## Al on Si's site in a stack of amorphous SiO2 between Ru(0001) electrodes with 1.1 more O per nm², 8.4 Å from the electrode's outer plane at interface 1, in the amorphous SiO2, at a site bonded to 4 O, 10.5×10¹³ per cm²
LAK results
remark: one site in one model; a lone defect's would differ; not checked against measurements
formation energy at the electrode's Fermi level (against fcc Al and Si): 0.52 eV

## interstitial F in a stack of orthorhombic Hf0.5Zr0.5O2 between TiN(111) electrodes with 5.6 more O per nm², embedded 1.6 Å in the electrode at interface 1, 6.3×10¹³ cm⁻²
PBEsol results
remark: one site in one model; the defect moves or rebonds away from this site; not checked against measurements
defect formation energy, EF set by the metal electrode, μ from the total energy of the F2 molecule: -1.00 eV

## an O vacancy in a stack of monoclinic HfO2(010) between Mo(110) electrodes with 5.6 more O per nm², 7.3 Å from the electrode's outer plane at interface 2, in the monoclinic HfO2, at a site bonded to 3 Hf, 9.4×10¹³ per cm²
r2SCAN results
remark: one site in one model; not checked against measurements
defect formation energy, EF set by the metal electrode, μ from the total energy of the O2 molecule: 6.82 eV
energy change on transferring O from this site to an interstitial site within the gate metal (negative if favorable): 5.97 eV
segregation energy of this site's O to the nearer interface (negative = segregation favored): 2.84 eV

## La in place of Al in the a-Al2O3 stack between TiN(001) electrodes, distance 3.0 Å to the electrode's outermost atomic plane, interface 1, bonds to 4 O, 8.6×10¹³ cm⁻²
LAK results
remark: one site in one model; includes a wider rearrangement of the stack; not checked against measurements
formation energy at the electrode's Fermi level (against double hcp La and fcc Al): -0.39 eV

## La doping on the Al site in an amorphous Al2O3 capacitor stack with Ru(0001) electrodes on both sides, mixed O/Ru site (3 O, 2 Ru), 2.8 Å from the electrode's outermost plane at interface 1, 10.5×10¹³ cm⁻²
PBEsol results
remark: one site in one model; the defect moves or rebonds away from this site; includes another atom's leaving its site; not checked against measurements
formation energy at the electrode's Fermi level (against double hcp La and fcc Al): -0.32 eV

## interstitial F in a stack of orthorhombic Hf0.5Zr0.5O2 between W(001) electrodes with 6.0 more O per nm², 2.5 Å from the terminating plane of the electrode at interface 1, density per area 7.5×10¹³ cm⁻²
LAK results
remark: one site in one model; the defect moves or rebonds away from this site; includes a wider rearrangement of the stack; far spins add noise; not checked against measurements
defect formation energy, EF set by the metal electrode, μ from the total energy of the F2 molecule: -5.24 eV

## single missing O atom in a stack of amorphous ZrO2 between two TiN(001) electrodes with 5.2 further O atoms per nm², within the amorphous ZrO2 layer, d = 4.1 Å from the electrode's outermost plane, interface 1, 3 Zr neighbours, 8.6×10¹³ cm^-2
r2SCAN results
remark: one site in one model; only metastable here; includes a wider rearrangement of the stack; not checked against measurements
defect formation energy, EF set by the metal electrode, μ from the total energy of the O2 molecule: 4.74 eV
scavenging reaction energy, this site's O to an inner N site of the electrode with the N pushed interface-ward or into the interface, negative if favorable: 4.55 eV
scavenging energy for moving this site's O into an existing N vacancy in the electrode (negative = favourable): 0.00 eV
segregation energy of this site's O to the nearer interface (negative = segregation favored): 3.60 eV

## N_O in an amorphous-HfO2 stack between TiN(001) electrodes carrying 5.2×10¹⁴ additional O per cm², mixed Hf/Ti site (1 Hf, 1 Ti), 2.1 Å from the electrode's outermost plane at interface 1, 8.6×10¹³ cm⁻²
PBEsol results
remark: one site in one model; not checked against measurements
defect formation energy, EF set by the metal electrode, μ from the total energies of the N2 and O2 molecules: 4.07 eV

## Ti vacancy in a stack of amorphous HfO2 and amorphous SiO2 between TiN(001) electrodes with 1.7 more O per nm², in the electrode's outer plane at interface 1 (with the amorphous HfO2), at a site bonded to 5 N + 1 O, 8.6×10¹³ per cm²
HSE06 results
remark: one site in one model; a hybrid's energy for a metal is a doubtful reference; not checked against measurements
formation energy at the electrode's Fermi level (against hcp Ti): 3.63 eV

## interstitial H in a stack of monoclinic HfO2(001) sandwiched between TaN(001) electrodes, 1.8 Å from the terminating plane of the electrode at interface 1, density per area 7.5×10¹³ cm⁻²
r2SCAN results
remark: one site in one model; includes a wider rearrangement of the stack; not checked against measurements
defect formation energy, EF set by the metal electrode, μ from the total energy of the H2 molecule: -0.93 eV

## Al on Mo's site in a stack of amorphous SiO2 between Mo(110) electrodes with 1.8 more O per nm², in the electrode's outer plane at interface 1, at a site bonded to 6 Mo + 2 O, 8.9×10¹³ per cm²
LAK results
remark: one site in one model; includes a wider rearrangement of the stack; not checked against measurements
formation energy at the electrode's Fermi level (against fcc Al and bcc Mo): -1.16 eV

## Ru vacancy in a stack of amorphous HfO2 between Ru(0001) electrodes, within the electrode, d = 4.2 Å from interface 1, site with 12 Ru bonds, 10.5×10¹³ cm^-2
HSE06 results
remark: one site in one model; run without spin; a hybrid's energy for a metal is a doubtful reference; not checked against measurements
formation energy at the electrode's Fermi level (against hcp Ru): 2.98 eV